Calculated properties

KCd4SbP2 in R-3m
functional: r2SCAN+rVV10 shifted to the HSE06 gap
computed absorption edge offset above E_g: 0.96 eV
direct absorption onset at α = 10 μm⁻¹: 1.71 eV
direct-transition absorption coefficient α(589 nm): 36 per μm
ideal solar conversion efficiency of a 0.5 micron thick PV cell without phonon-assisted absorption: 6.9 %

Ba5V2O4S8 in Cmce
functional: r2SCAN shifted to the HSE06 gap
computed absorption edge offset above E_g: 0.16 eV
direct absorption onset at α = 10 μm⁻¹: 2.87 eV
direct-transition absorption coefficient α(589 nm): 0.00 per μm
ideal solar conversion efficiency of a 0.5 micron thick PV cell without phonon-assisted absorption: 15.5 %

CsAg2Sc3Se6 in C2/m
functional: r2SCAN+rVV10 shifted to the HSE06 gap
computed absorption edge offset above E_g: 0.52 eV
direct absorption onset at α = 10 μm⁻¹: 2.68 eV
direct-transition absorption coefficient α(589 nm): 0.18 per μm
ideal solar conversion efficiency of a 0.5 micron thick PV cell without phonon-assisted absorption: 13.1 %

SrMg2ReN4 in Pmn21
functional: r2SCAN shifted to the HSE06 gap
computed absorption edge offset above E_g: 0.04 eV
direct absorption onset at α = 10 μm⁻¹: 1.31 eV
direct-transition absorption coefficient α(589 nm): 16 per μm
ideal solar conversion efficiency of a 0.5 micron thick PV cell without phonon-assisted absorption: 31.2 %